Simulation summary

1. monoclinic hafnium(IV) oxide, vacancy-F pair (VO–FO), charge 0, spin 1/2, on the O site with 4 Hf at a mean 2.20 Å and the O site with 3 Hf at a mean 2.08 Å, about C1 symmetry, nucleus: Hf with 6 O at 2.08 to 2.23 Å, 3.28 Å from the atom with the most spin: HSE06 hybrid DFT (remark: hardly checked against measurements for such a metal; the orbital term is left out, and may be large; the isotropic part lacks core polarization) principal component of A(¹⁷⁷Hf) with the smallest absolute value -9.36 MHz, ¹⁷⁷Hf A-tensor eigenvalue of intermediate magnitude -26.7 MHz, hafnium-177 hyperfine interaction tensor eigenvalue farthest from zero -30.3 MHz